Computed values

1. Mn₆O₆TeF₆ (R3̄, no. 148): DFT-r2SCAN net moment 0.00 μB/atom
2. BaMgMoO₅ (P6₃/mmc, no. 194): DFT-r2SCAN energy of formation -2.45 eV/atom
3. Sc₂GaTiO₅ (Cm, no. 8): r2SCAN+U density 3.97 g/cm³, energy above competing phases 50 meV/atom, states at Fermi level 0.04 per eV per atom
4. FeBeSi (Fdd2): DFT-r2SCAN volume 9.6 Å³/atom